DFT results

1. alpha-cristobalite SiO2(101) with mixed OSiMe3/OH termination (2.4 and 2.4 groups/nm², respectively), band of the antisymmetric Si-C stretch of CH3 bonded to Si (mixed with the rock of CH3 bonded to Si; 3 modes per cell), lateral cell size 1.6 nm²: GGA-PBEsol (remark: not checked against measurements; one of several forms of this termination; less sure, as it couples to atoms that were held) infrared intensity per cell for polarization perpendicular to the surface 0.8 km/mol
2. otherwise H-terminated Si(110), band of the bend of SiH bonded to three Si (8 modes per cell) at the reacting site after the step GeCl4(g) → GeCl3* + Cl* (at two bonded surface atoms (bare Si and bare Si)), lateral cell size 1.3 nm²: GGA-PBEsol (remark: not checked against measurements; the product may have lower forms; rough, from few k-points) per-cell infrared absorption intensity summed over x and y in the surface plane 2000 km/mol